{"formula": "BaPt2Se3", "sg": "P4_12_12", "xc": "r²SCAN + SOC", "spin-orbit-induced spin splitting in the valence band [meV]": 16, "spin-splitting parameter α of the valence band [eV Å]": 0.15, "conduction-electron spin splitting [meV]": 16}
{"formula": "K4CdAsP", "sg": "R3m", "xc": "r²SCAN + SOC", "spin-orbit-induced spin splitting in the valence band [meV]": 0.00, "conduction-electron spin splitting [meV]": 0.00}
{"formula": "Sr2(PO4)Cl", "sg": "Pbcm", "xc": "r²SCAN + SOC", "spin-orbit-induced spin splitting in the valence band [meV]": 0.00, "spin-splitting parameter α of the valence band [eV Å]": 0.00, "conduction-electron spin splitting [meV]": 0.00, "coefficient α of the linear-in-k spin splitting in the conduction band [eV Å]": 0.00}
{"formula": "K2Na2ThO4", "sg": "C2/m", "xc": "r²SCAN + SOC", "spin-orbit-induced spin splitting in the valence band [meV]": 0.00, "spin-splitting parameter α of the valence band [eV Å]": 0.00, "conduction-electron spin splitting [meV]": 0.00, "coefficient α of the linear-in-k spin splitting in the conduction band [eV Å]": 0.00}
{"formula": "Rb2PbI2F2", "sg": "I4/mmm", "xc": "r²SCAN + SOC", "spin-orbit-induced spin splitting in the valence band [meV]": 0.00, "spin-splitting parameter α of the valence band [eV Å]": 0.00, "conduction-electron spin splitting [meV]": 0.00, "coefficient α of the linear-in-k spin splitting in the conduction band [eV Å]": 0.00}
{"formula": "Ba5P2O2", "sg": "Fmmm", "xc": "r²SCAN + SOC", "spin-orbit-induced spin splitting in the valence band [meV]": 0.00, "spin-splitting parameter α of the valence band [eV Å]": 0.00, "conduction-electron spin splitting [meV]": 0.00, "coefficient α of the linear-in-k spin splitting in the conduction band [eV Å]": 0.00}
{"formula": "Fr5AgO2Se", "sg": "P4/mmm", "xc": "r²SCAN + SOC", "spin-orbit-induced spin splitting in the valence band [meV]": 0.00, "spin-splitting parameter α of the valence band [eV Å]": 0.00, "conduction-electron spin splitting [meV]": 0.00, "coefficient α of the linear-in-k spin splitting in the conduction band [eV Å]": 0.00}
{"formula": "C13H11ClN2O2", "sg": "P-1", "xc": "r²SCAN + SOC", "spin-orbit-induced spin splitting in the valence band [meV]": 0.00, "spin-splitting parameter α of the valence band [eV Å]": 0.00, "conduction-electron spin splitting [meV]": 0.00, "coefficient α of the linear-in-k spin splitting in the conduction band [eV Å]": 0.00}
{"formula": "Rb2Ge3Br8", "sg": "C2/m", "xc": "r²SCAN + SOC", "spin-orbit-induced spin splitting in the valence band [meV]": 0.00, "spin-splitting parameter α of the valence band [eV Å]": 0.00, "conduction-electron spin splitting [meV]": 0.00, "coefficient α of the linear-in-k spin splitting in the conduction band [eV Å]": 0.00}
{"formula": "Rb2MoSe4", "sg": "Pnma", "xc": "r²SCAN + SOC", "spin-orbit-induced spin splitting in the valence band [meV]": 0.00, "spin-splitting parameter α of the valence band [eV Å]": 0.00, "conduction-electron spin splitting [meV]": 0.00, "coefficient α of the linear-in-k spin splitting in the conduction band [eV Å]": 0.00}
{"formula": "Cs2AgLuCl6", "sg": "Fm-3m", "xc": "r²SCAN + SOC", "spin-orbit-induced spin splitting in the valence band [meV]": 0.00, "spin-splitting parameter α of the valence band [eV Å]": 0.00, "conduction-electron spin splitting [meV]": 0.00, "coefficient α of the linear-in-k spin splitting in the conduction band [eV Å]": 0.00}
{"formula": "BaV8O21", "sg": "P-1", "xc": "r²SCAN + SOC", "spin-orbit-induced spin splitting in the valence band [meV]": 0.00, "spin-splitting parameter α of the valence band [eV Å]": 0.00, "conduction-electron spin splitting [meV]": 0.00, "coefficient α of the linear-in-k spin splitting in the conduction band [eV Å]": 0.00}
{"formula": "Ag6Se2ClF", "sg": "R3", "xc": "r²SCAN + SOC", "spin-orbit-induced spin splitting in the valence band [meV]": 35, "conduction-electron spin splitting [meV]": 0.00, "coefficient α of the linear-in-k spin splitting in the conduction band [eV Å]": 0.06}
{"formula": "AuI", "sg": "P4_2/ncm", "xc": "r²SCAN + SOC", "spin-orbit-induced spin splitting in the valence band [meV]": 0.00, "spin-splitting parameter α of the valence band [eV Å]": 0.00, "conduction-electron spin splitting [meV]": 0.00, "coefficient α of the linear-in-k spin splitting in the conduction band [eV Å]": 0.00}
{"formula": "C20H20N6O8Zn", "sg": "P-1", "xc": "r²SCAN + SOC", "spin-orbit-induced spin splitting in the valence band [meV]": 0.00, "spin-splitting parameter α of the valence band [eV Å]": 0.00, "conduction-electron spin splitting [meV]": 0.00, "coefficient α of the linear-in-k spin splitting in the conduction band [eV Å]": 0.00}
{"formula": "C8H18N8O4S2", "sg": "P2_1/c", "xc": "r²SCAN + SOC", "spin-orbit-induced spin splitting in the valence band [meV]": 0.00, "spin-splitting parameter α of the valence band [eV Å]": 0.00, "conduction-electron spin splitting [meV]": 0.00, "coefficient α of the linear-in-k spin splitting in the conduction band [eV Å]": 0.00}
{"formula": "Rb4KF5", "sg": "I4/m", "xc": "r²SCAN + SOC", "spin-orbit-induced spin splitting in the valence band [meV]": 0.00, "spin-splitting parameter α of the valence band [eV Å]": 0.00, "conduction-electron spin splitting [meV]": 0.00, "coefficient α of the linear-in-k spin splitting in the conduction band [eV Å]": 0.00}
{"formula": "CaGeF4", "sg": "Amm2", "xc": "r²SCAN + SOC", "spin-orbit-induced spin splitting in the valence band [meV]": 0.00, "conduction-electron spin splitting [meV]": 0.00, "coefficient α of the linear-in-k spin splitting in the conduction band [eV Å]": 0.07}
{"formula": "Ca2TiO4", "sg": "Fddd", "xc": "r²SCAN + SOC", "spin-orbit-induced spin splitting in the valence band [meV]": 0.00, "spin-splitting parameter α of the valence band [eV Å]": 0.00, "conduction-electron spin splitting [meV]": 0.00, "coefficient α of the linear-in-k spin splitting in the conduction band [eV Å]": 0.00}
{"formula": "Li4CdO3", "sg": "R-3m", "xc": "r²SCAN + SOC", "spin-orbit-induced spin splitting in the valence band [meV]": 0.00, "spin-splitting parameter α of the valence band [eV Å]": 0.00, "conduction-electron spin splitting [meV]": 0.00, "coefficient α of the linear-in-k spin splitting in the conduction band [eV Å]": 0.00}
{"formula": "C3H7NO2S", "sg": "P2_1/c", "xc": "r²SCAN + SOC", "spin-orbit-induced spin splitting in the valence band [meV]": 0.00, "spin-splitting parameter α of the valence band [eV Å]": 0.00, "conduction-electron spin splitting [meV]": 0.00, "coefficient α of the linear-in-k spin splitting in the conduction band [eV Å]": 0.00}
{"formula": "TlPbI2Br", "sg": "Cmcm", "xc": "r²SCAN + SOC", "spin-orbit-induced spin splitting in the valence band [meV]": 0.00, "spin-splitting parameter α of the valence band [eV Å]": 0.00, "conduction-electron spin splitting [meV]": 0.00, "coefficient α of the linear-in-k spin splitting in the conduction band [eV Å]": 0.00}
{"formula": "Pb2InTaO6", "sg": "C2/m", "xc": "r²SCAN + SOC", "spin-orbit-induced spin splitting in the valence band [meV]": 0.00, "spin-splitting parameter α of the valence band [eV Å]": 0.00, "conduction-electron spin splitting [meV]": 0.00, "coefficient α of the linear-in-k spin splitting in the conduction band [eV Å]": 0.00}
{"formula": "zircosulfate (Zr(SO4)2·4H2O)", "xc": "r²SCAN + SOC", "spin-orbit-induced spin splitting in the valence band [meV]": 0.00, "spin-splitting parameter α of the valence band [eV Å]": 0.00, "conduction-electron spin splitting [meV]": 0.00, "coefficient α of the linear-in-k spin splitting in the conduction band [eV Å]": 0.00}